DFT results

Hf2K2Se5 in Cmc21 | r2SCAN meta-GGA | magnetic moment per atom 0.00 μB/atom